Computed values

Within GGA-PBE, monoclinic SiSn (space group Cm) (uniaxial strain ∥ [010]: -2%) is found to have a mean density of states in a window of roughly ±0.2 eV centred on E$_F$ of 0.082 states/eV per atom.
Within PBE+D3(BJ), Cu6STe5 (space group Pmm2) is found to have a cell parameter a of 3.267 Å, a lattice parameter b of 3.911 Å, a c of 19.19 Å, a D$_{calc}$ of 7.120 g/cm3, a mean nearest-neighbour (NN) spacing of 2.510 Å and a min. Cu–1NN distance of 2.262 Å.
hexagonal TaGe (space group P6$_3$/mmc) was studied in LDA, where its lowest optical phonon frequency at Γ (imaginary shown as negative) equals 39.53 cm⁻¹.
orthorhombic RuCo$_2$Si$_6$ (space group Immm) was studied in PET-OMat-S (machine-learned potential), where its mean atomic volume equals 14 A^3/atom.
hexagonal V$_2$SbTe$_2$ (space group P6$_3$/mmc) was studied in rev-vdW-DF2, where its ΔH$_f$ equals -0.2 eV per atom.
Within GGA-PBEsol, TiTaGe2Si2 (space group C2) is found to have a ΔH$_f$ of -0.5 eV per atom.
Within r²SCAN, trigonal MoWN$_2$ (space group P3m1) is found to have a D$_{calc}$ of 12.52 g/cm3, a mean nearest-neighbour (NN) spacing of 2.167 Å, a cell parameter a of 2.862 Å and a c of 17.27 Å.
Within LDA, orthorhombic PtNiGeSi (space group Pmn2$_1$) (ε$_{biax}$ = +0.8% in the (100) plane) is found to have a mean atomic volume of 14 A^3/atom.